According to r²SCAN, a B–Mg defect pair (B_N–Mg_B) in h-BN (expt. lattice, Q = +3) (remark: such values missed their lab check, which had only other elements) has an initial-state B 1s binding-energy shift from the perfect crystal (one atom 1.3 Å from the defect's centre) of 5.04 eV, an initial-state B 1s binding-energy shift from the perfect crystal (mean over 2 atoms 2.3 Å from the defect's centre) of 3.29 eV, an initial-state B 1s binding-energy shift from the perfect crystal (mean over 2 atoms 2.5 Å from the defect's centre) of 2.89 eV, an initial-state B 1s binding-energy shift from the perfect crystal (mean over 2 atoms 2.8 Å from the defect's centre) of 2.73 eV and an initial-state B 1s binding-energy shift from the perfect crystal (mean over 2 atoms 3.6 Å from the defect's centre) of 2.94 eV.